Calculated properties

## ZnCdS2 in P6_3mc
DFT-PBE results
lattice constant a: 4.004 Å
lattice constant c: 13.21 Å

## GaIn2N2As in C2, Si_N defect (next to 2 Ga and 2 In), 1 out of 10
DFT-r2SCAN results
density of states within about 0.4 eV of the Fermi level: 0.099 states/eV per atom

## WMoSTe3 in Pmc21
DFT (LDA) results
hole mass (harmonic mean over directions): 1.655 m_e

## AlZnScO4(11-20) surface in R3m, d_slab = 4.9 Å
DFT (LDA) results
surface energy: 1.00 J/m²

## GaInPAs in P3m1, Va_In (q = 0) defect (next to 4 As), 32 atoms per supercell
DFT-HSE06 results
theoretical widest gap near the Fermi level: 0.489 eV
theoretical gap between filled and empty levels: 0.000 eV

## In2GaAs3 in P3m1, neutral H interstitial, 24-atom cell
DFT-r2SCAN results
largest shift of a host atom: 0.461 Å

## TiTaSe4 in P-6m2, Ti_i (q = 0) defect, 24 atoms per supercell
DFT (LDA) results
density of states within about 0.4 eV of the Fermi level: 0.613 states/eV per atom

## marcasite-type nickel diantimonide(010) surface, d_slab = 6.4 Å
DFT-PBE results
mean distance to the nearest neighbour: 2.517 Å
distance between the film's outermost nuclei: 4.794 Å
shortest distance between two atoms: 2.508 Å